First-principles data

ordered Cd0.5Zn0.5O (R3m, rhombohedral), Sn_Cd, 14.3% Sn doping by r2SCAN meta-GGA -> lattice constant a 3.375 Å, lattice constant c 17.13 Å, mean distance from the doped site to its 4 nearest neighbours 2.082 Å, change in volume per atom 0.438 %
Sc6GaN7 (Immm), Zr substituting for Sc (site 2 of 3), 16.7% Zr by DFT (PBEsol) -> lattice constant a 3.152 Å, lattice constant b 4.467 Å, lattice constant c 22.00 Å, mean distance from the doped site to its 6 nearest neighbours 2.234 Å, change in volume per atom 0.805 %